We ran HSE06 on r²SCAN geometries on an In atom (with a share of the trapped electrons; neighbours O at 2.10, 2.11, 2.23 and 2.25 Å; nearest metal In at 2.88 Å; 2.35 Å from the defect) at an O vacancy holding one H (charge -1; as H on metal; the missing O was bonded to 3 In; nearest metals In at 1.9 Å, In at 2.2 Å, In at 2.4 Å, In at 2.5 Å and Ga at 3.6 Å) in amorphous In-Ga-Zn oxide (In:Ga:Zn = 5:1:6) (remark: such values missed their lab check, which had only other elements; a learned potential made the glass; it may ionize in a larger cell; metals trap two of the electrons, and in HSE06 such forms are almost never as stable as charge +1; includes a lasting rearrangement of the glass) and found that its ¹¹⁵In NMR quadrupolar coupling parameter C_Q is 281 MHz and its asymmetry parameter of the nuclear quadrupole interaction is 0.43.
We ran r²SCAN with semicore states on a Ga atom (bonded to 6 O at 1.93 to 2.16 Å) in amorphous InGaZnO4 generated with a cooling rate of 270 K/ps (quenched, defect-free, sample ID 1) (remark: such values missed their lab check; a learned potential made the glass) and found that its ⁷¹Ga quadrupole coupling constant (C_Q) is 6.2 MHz.
When Ga-substituted 3C-SiC (F-43m, 0.926% of the Si sublattice, dopant concentration 4.5×10²⁰ cm⁻³) (neutral dopants in a periodic supercell, undoped r2SCAN lattice parameters, without SOC) is calculated with TASK on r²SCAN geometries (remark: not checked against measurements), the Ev(doped) − Ev(undoped) for the lowest sublevel of the split edge is -0.224 eV, the weight of the lowest split VBM level in the spectral function is 14 %, the valence band edge shift due to doping (second split component from the bottom) is 0.072 eV and the spectral weight w of the second-lowest-lying state split from the VB edge is 85 %.
We ran HSE06-D3(BJ) on r²SCAN+rVV10 geometries on one H2 molecule on free-standing monolayer 1H-WSe2 with two Se vacancies, one in each face and as close as they can be (at the transition state for permeation) (remark: the gas bonds to the opening on its way, and may stay there; the molecule splits and forms again on the way; the molecule can also react with the sheet) and found that its calculated E_LUMO − E_HOMO at Γ (79 sheet atoms per periodic cell) is 1.17 eV.